Relaxed structures from a DFT study of the gas-phase protolysis TaHCp2Cl2 + HCl → TaCp2Cl3 + H2

They can include metastable forms and fragments. Learned potentials proposed many of the starting structures.

A free molecule (10 C, 3 Cl, 10 H and 1 Ta atoms, singlet), relaxed in ωB97X-D3(BJ):
24
pbc="F F F"
Ta 0.489 0.176 0.273
C -0.394 -2.063 0.657
H -1.124 -2.202 1.449
C 1.024 -2.135 0.811
H 1.551 -2.284 1.751
C 1.61 -1.862 -0.435
H 2.674 -1.762 -0.639
C 0.56 -1.616 -1.372
H 0.694 -1.353 -2.417
C -0.669 -1.791 -0.7
H -1.657 -1.721 -1.148
C -0.674 1.678 -1.252
H -0.415 1.648 -2.307
C -0.038 2.488 -0.263
H 0.821 3.135 -0.433
C -0.638 2.212 0.975
H -0.33 2.604 1.942
C -1.65 1.226 0.765
H -2.274 0.786 1.537
C -1.697 0.942 -0.617
H -2.394 0.268 -1.106
Cl 2.067 0.843 -1.595
Cl 2.475 0.89 1.383
Cl -0.014 -0.107 2.74

The reactants' complex (10 C, 3 Cl, 12 H and 1 Ta atoms, singlet), relaxed in ωB97X-D3(BJ):
26
pbc="F F F"
Ta 0.018 -0.363 0.272
C -2.13 0.29 1.242
H -2.596 -0.367 1.972
C -1.205 1.31 1.531
H -0.847 1.595 2.518
C -0.778 1.894 0.297
H -0.111 2.748 0.204
C -1.443 1.203 -0.746
H -1.374 1.433 -1.806
C -2.25 0.177 -0.167
H -2.887 -0.528 -0.698
C 0.561 -2.315 -1.093
H 0.159 -3.283 -0.81
C 1.765 -1.744 -0.597
H 2.442 -2.207 0.118
C 1.917 -0.457 -1.183
H 2.764 0.213 -1.051
C 0.77 -0.215 -1.984
H 0.599 0.681 -2.575
C -0.068 -1.371 -1.926
H -1.02 -1.503 -2.438
Cl 1.413 -0.377 2.339
Cl -0.807 -2.342 1.515
H 1.176 0.899 0.363
Cl 2.03 2.968 2.314
H 1.902 1.662 2.388
